Computed values

r2SCAN predicts that a free-standing 1.48 nm thick (110) film of OsAl in Pm-3m (7 atomic layers, 300 K, current along [1-10]) (remark: not checked against measurements) has a ballistic conductance per unit width for a Fermi level shift of -0.2 eV of 19.2 G₀/nm, a ballistic conductance per unit width for a Fermi level shift of -0.1 eV of 18.4 G₀/nm, a ballistic conductance per unit width for a Fermi level shift of +0.1 eV of 17.7 G₀/nm and a ballistic conductance per unit width for a Fermi level shift of +0.2 eV of 16.7 G₀/nm.
r2SCAN predicts that a freestanding 0.57 nm (001) film of TaP in I4<sub>1</sub>md (4 atomic layers thick, inequivalent surfaces, Ta-terminated top covered by an ordered chlorine overlayer at 9 atoms nm⁻², T = 300 K, current ∥ the more conductive in-plane ⟨100⟩ axis) (remark: not checked against measurements) has a ballistic conductance per unit width for a Fermi level shift of -0.2 eV of 5.40 G₀/nm, a ballistic conductance per unit width for a Fermi level shift of -0.1 eV of 5.43 G₀/nm, a ballistic conductance per unit width for a Fermi level shift of +0.1 eV of 5.91 G₀/nm and a ballistic conductance per unit width for a Fermi level shift of +0.2 eV of 5.50 G₀/nm.
RPBE on rescaled r2SCAN geometries predicts that a free-standing 4.28 nm thick (010) film of TiSi2 in Cmcm (31 atomic layers, both faces Si-terminated and cut 1.99 Å above the next Ti layer, 300 K, current along [001]) (remark: not checked against measurements) has a Sharvin conductance per unit width of 22.3 G₀/nm, a Sharvin conductance per unit area of 0.400 ×10¹⁵ S/m², a bulk-normalized ballistic conductance per area of 1.09 and a conductivity relative to bulk at the same constant relaxation time of 0.985.
r2SCAN gives a freestanding 1.16 nm (111) film of TiAl in P4/mmm (5 atomic monolayers, 300 K, J ∥ [11-2], 4-atom cell indexing) (remark: not checked against measurements; magnetic here, unlike the bulk, perhaps spuriously) a Sharvin conductance per unit width of 6.92 G₀/nm, a Sharvin conductance per unit area of 0.464 ×10¹⁵ S/m², a bulk-normalized ballistic conductance per area of 0.583, a conductivity relative to bulk at the same constant relaxation time of 0.536 and a ratio of majority-spin to total ballistic conductance of 54 %.
r2SCAN gives a freestanding 1.17 nm (111) film of HfN in Fm-3m (9-atomic-layer slab, Hf termination on both surfaces, 300 K, current ∥ [1-21]) (remark: not checked against measurements; magnetic here, unlike the bulk, perhaps spuriously; functionals differ widely on its moments) a Sharvin conductance per unit width of 8.43 G₀/nm, a Sharvin conductance per unit area of 0.558 ×10¹⁵ S/m², a bulk-normalized ballistic conductance per area of 0.482, a conductivity relative to bulk at the same constant relaxation time of 0.181 and a ratio of majority-spin to total ballistic conductance of 45 %.
RPBE on rescaled r2SCAN geometries gives a freestanding 0.42 nm (10-11) film of Re in P6<sub>3</sub>/mmc (thickness 4 atomic layers, two Re-terminated surfaces, each cut 0.35 Å above the underlying layer, T = 300 K, I ∥ [1-210]) (remark: not checked against measurements) a ballistic conductance per unit width for a Fermi level shift of -0.2 eV of 10.6 G₀/nm, a ballistic conductance per unit width for a Fermi level shift of -0.1 eV of 9.06 G₀/nm, a ballistic conductance per unit width for a Fermi level shift of +0.1 eV of 7.94 G₀/nm and a ballistic conductance per unit width for a Fermi level shift of +0.2 eV of 9.56 G₀/nm.
RPBE on rescaled r2SCAN geometries gives a freestanding 1.1 nm (100) film of CuAl<sub>2</sub> in I4/mcm (ordered oxygen adsorption at 3.5 atoms/nm² on the upper face of a slab of 11 atomic planes, each side ending in Al initially 1.09 Å from the Al plane beneath, conduction along [001] at 300 K) (remark: not checked against measurements; partly reconstructed from the ideal cut) a Sharvin conductance per unit width of 7.43 G₀/nm, a Sharvin conductance per unit area of 0.514 ×10¹⁵ S/m², a bulk-normalized ballistic conductance per area of 0.455, a conductivity relative to bulk at the same constant relaxation time of 0.278 and a G<sub>bal</sub>/G<sub>bal</sub>,clean along the same crystal direction of 0.514.
PBEsol + non-self-consistent spin-orbit coupling on rescaled r2SCAN geometries gives a free-standing 0.66 nm thick (112) film of NbP in I41md (6 atomic layers, unlike faces with the top one Nb-terminated, with 3.4 H atoms/nm² adsorbed in an ordered layer on the top face, 300 K, current along [1-10]) (remark: not checked against measurements) a ballistic conductance per unit width for a Fermi level shift of -0.2 eV of 1.78 G₀/nm, a ballistic conductance per unit width for a Fermi level shift of -0.1 eV of 2.19 G₀/nm, a ballistic conductance per unit width for a Fermi level shift of +0.1 eV of 3.84 G₀/nm and a ballistic conductance per unit width for a Fermi level shift of +0.2 eV of 3.86 G₀/nm.
RPBE on rescaled r2SCAN geometries predicts that a free-standing 1.93 nm thick (0001) film of Al3Ir in P63/mmc (15 atomic layers, both faces Al-terminated and cut 1.32 Å above the next Al/Ir layer, 300 K, current along [1-100]) (remark: not checked against measurements) has a Sharvin conductance per unit width of 8.58 G₀/nm, a Sharvin conductance per unit area of 0.339 ×10¹⁵ S/m², a bulk-normalized ballistic conductance per area of 1.33, a conductivity relative to bulk at the same constant relaxation time of 1.39 and a ratio of majority-spin to total ballistic conductance of 62 %.
RPBE on rescaled r2SCAN geometries gives a freestanding 0.69 nm (100) film of Al<sub>2</sub>Sc in Fd-3m (7 atomic planes, Al termination top and bottom, 300 K, I ∥ the less conductive in-plane <110> axis) (remark: not checked against measurements; the relaxation wasn't fully converged; functionals differ widely on its moments) a Sharvin conductance per unit width of 3.17 G₀/nm, a Sharvin conductance per unit area of 0.351 ×10¹⁵ S/m², a bulk-normalized ballistic conductance per area of 0.658, a conductivity relative to bulk at the same constant relaxation time of 0.490 and a ratio of majority-spin to total ballistic conductance of 55 %.
RPBE on rescaled r2SCAN geometries gives a freestanding 0.64 nm (111) film of TaN in Fm-3m (5-atomic-layer slab, Ta termination on both surfaces, 300 K, current ∥ [1-21]) (remark: not checked against measurements) a Sharvin conductance per unit width of 5.89 G₀/nm, a Sharvin conductance per unit area of 0.712 ×10¹⁵ S/m², a bulk-normalized ballistic conductance per area of 0.438 and a conductivity relative to bulk at the same constant relaxation time of 0.202.
PBEsol + non-self-consistent spin-orbit coupling on rescaled r2SCAN geometries gives a freestanding 0.42 nm (11-20) film of Pd<sub>2</sub>Al<sub>3</sub> in P-3m1 (2-layer slab at 300 K, current in the [1-100] direction) (remark: not checked against measurements) a Sharvin conductance per unit width of 5.19 G₀/nm, a Sharvin conductance per unit area of 0.956 ×10¹⁵ S/m², a bulk-normalized ballistic conductance per area of 1.69 and a conductivity relative to bulk at the same constant relaxation time of 1.05.
r2SCAN gives a free-standing 1.82 nm thick (111) film of Nb in Im-3m (19 atomic layers, 300 K, current along [1-21]) (remark: not checked against measurements; magnetic here, unlike the bulk, perhaps spuriously; functionals differ widely on its moments) a ballistic conductance per unit width for a Fermi level shift of -0.2 eV of 19.0 G₀/nm, a ballistic conductance per unit width for a Fermi level shift of -0.1 eV of 16.4 G₀/nm, a ballistic conductance per unit width for a Fermi level shift of +0.1 eV of 13.8 G₀/nm and a ballistic conductance per unit width for a Fermi level shift of +0.2 eV of 12.5 G₀/nm.
PBEsol on rescaled r2SCAN geometries predicts that a freestanding 1.08 nm (0001) film of Os in P6<sub>3</sub>/mmc (5 atomic layers thick, top surface covered by an ordered hydrogen overlayer at 7.7 atoms nm⁻², T = 300 K, current ∥ [1-100]) (remark: not checked against measurements) has a ballistic conductance per unit width for a Fermi level shift of -0.2 eV of 17.9 G₀/nm, a ballistic conductance per unit width for a Fermi level shift of -0.1 eV of 18.7 G₀/nm, a ballistic conductance per unit width for a Fermi level shift of +0.1 eV of 18.9 G₀/nm and a ballistic conductance per unit width for a Fermi level shift of +0.2 eV of 19.4 G₀/nm.
RPBE on rescaled r2SCAN geometries predicts that a freestanding 0.7 nm (0001) film of Ti in P6<sub>3</sub>/mmc (3-layer slab at 300 K, current in the [1-100] direction) (remark: not checked against measurements; functionals differ widely on its moments) has a ballistic conductance per unit width for a Fermi level shift of -0.2 eV of 6.26 G₀/nm, a ballistic conductance per unit width for a Fermi level shift of -0.1 eV of 7.56 G₀/nm, a ballistic conductance per unit width for a Fermi level shift of +0.1 eV of 10.4 G₀/nm and a ballistic conductance per unit width for a Fermi level shift of +0.2 eV of 10.9 G₀/nm.
RPBE on rescaled r2SCAN geometries gives a freestanding 1.21 nm (110) film of Rh in Fm-3m (9 atomic layers thick, top surface covered by an ordered hydrogen overlayer at 9.8 atoms nm⁻², T = 300 K, current ∥ [1-10]) (remark: not checked against measurements; functionals differ widely on its moments) a Sharvin conductance per unit width of 23.8 G₀/nm, a Sharvin conductance per unit area of 1.51 ×10¹⁵ S/m², a bulk-normalized ballistic conductance per area of 0.667, a conductivity relative to bulk at the same constant relaxation time of 0.505 and a G<sub>bal</sub>/G<sub>bal</sub>,clean along the same crystal direction of 0.899.
PBEsol on rescaled r2SCAN geometries predicts that a free-standing 0.2 nm thick (11-20) film of Cu2Al3 in P-3m1 (1 atomic layer, 300 K, current along [1-100]) (remark: not checked against measurements) has a Sharvin conductance per unit width of 2.63 G₀/nm, a Sharvin conductance per unit area of 0.997 ×10¹⁵ S/m², a bulk-normalized ballistic conductance per area of 1.69 and a conductivity relative to bulk at the same constant relaxation time of 1.26.
PBEsol on rescaled r2SCAN geometries gives a freestanding 0.78 nm (10-10) film of TaSi<sub>2</sub> in P6<sub>2</sub>22 (11 atomic planes, both surfaces truncated at the Si plane 0.66 Å above the next Si plane, current in the [0001] direction at 300 K) (remark: not checked against measurements) a ballistic conductance per unit width for a Fermi level shift of -0.2 eV of 5.14 G₀/nm, a ballistic conductance per unit width for a Fermi level shift of -0.1 eV of 3.82 G₀/nm, a ballistic conductance per unit width for a Fermi level shift of +0.1 eV of 3.78 G₀/nm and a ballistic conductance per unit width for a Fermi level shift of +0.2 eV of 3.21 G₀/nm.
RPBE on rescaled r2SCAN geometries gives a freestanding 2.9 nm (100) film of AuAl<sub>2</sub> in Fm-3m (19-atomic-layer slab, Al termination on both surfaces, 300 K, current ∥ [011]) (remark: not checked against measurements) a ballistic conductance per unit width for a Fermi level shift of -0.2 eV of 26.9 G₀/nm, a ballistic conductance per unit width for a Fermi level shift of -0.1 eV of 27.0 G₀/nm, a ballistic conductance per unit width for a Fermi level shift of +0.1 eV of 27.8 G₀/nm and a ballistic conductance per unit width for a Fermi level shift of +0.2 eV of 24.6 G₀/nm.
RPBE on rescaled r2SCAN geometries predicts that a freestanding 0.37 nm (010) film of Ni<sub>2</sub>Si in Pnma (2-layer slab at 300 K, current in the [100] direction) (remark: not checked against measurements) has a Sharvin conductance per unit width of 7.03 G₀/nm, a Sharvin conductance per unit area of 1.44 ×10¹⁵ S/m², a bulk-normalized ballistic conductance per area of 2.19 and a conductivity relative to bulk at the same constant relaxation time of 1.84.
RPBE on rescaled r2SCAN geometries gives a freestanding 2.99 nm (0001) film of Ru in P6<sub>3</sub>/mmc (14 atomic layers thick, top surface covered by an ordered fluorine overlayer at 7.9 atoms nm⁻², T = 300 K, current ∥ [1-100]) (remark: not checked against measurements) a Sharvin conductance per unit width of 53.2 G₀/nm, a Sharvin conductance per unit area of 1.37 ×10¹⁵ S/m², a bulk-normalized ballistic conductance per area of 0.989, a conductivity relative to bulk at the same constant relaxation time of 0.814 and a G<sub>bal</sub>/G<sub>bal</sub>,clean along the same crystal direction of 0.944.
r2SCAN predicts that a freestanding 1.12 nm (100) film of PdSi in Pnma ([010] transport at 300 K, 16 atomic layers, two Si-terminated surfaces with an as-cut outer Si–Pd interlayer distance of 0.97 Å) (remark: not checked against measurements) has a Sharvin conductance per unit width of 6.04 G₀/nm, a Sharvin conductance per unit area of 0.418 ×10¹⁵ S/m², a bulk-normalized ballistic conductance per area of 0.851 and a conductivity relative to bulk at the same constant relaxation time of 0.618.
PBEsol on rescaled r2SCAN geometries gives a freestanding 1.19 nm (111) film of Au in Fm-3m (5 atomic layers thick, top surface covered by an ordered oxygen overlayer at 6.8 atoms nm⁻², T = 300 K, current ∥ [1-21]) (remark: not checked against measurements; partly reconstructed from the ideal cut) a ballistic conductance per unit width for a Fermi level shift of -0.2 eV of 9.76 G₀/nm, a ballistic conductance per unit width for a Fermi level shift of -0.1 eV of 9.66 G₀/nm, a ballistic conductance per unit width for a Fermi level shift of +0.1 eV of 9.07 G₀/nm and a ballistic conductance per unit width for a Fermi level shift of +0.2 eV of 9.02 G₀/nm.
r2SCAN on rescaled PBEsol geometries gives a freestanding 0.69 nm (100) film of Ni in Fm-3m (4-layer slab at 300 K, current in the [001] direction) (remark: not checked against measurements) a ballistic conductance per unit width for a Fermi level shift of -0.2 eV of 14.4 G₀/nm, a ballistic conductance per unit width for a Fermi level shift of -0.1 eV of 14.3 G₀/nm, a ballistic conductance per unit width for a Fermi level shift of +0.1 eV of 13.7 G₀/nm and a ballistic conductance per unit width for a Fermi level shift of +0.2 eV of 13.1 G₀/nm.